First-principles data

* Ru(0001) (clean surface), reaction MoO2Cl2 → MoO2Cl* + Cl* at a full inhibitor layer of butylphosphonic acid (bound by BuPO3H2 → PC4H10O3* + ½ H2; 5.7 per nm²), simulation cell cross-section 1.57 nm²: optB88-vdW//r²SCAN+rVV10 (remark: not checked against measurements; includes a rearrangement of the surface; the inhibitors move aside, over an unknown barrier; the reference layer relaxed to a lower form) ΔE, separated reactants → adsorbed products -0.38 eV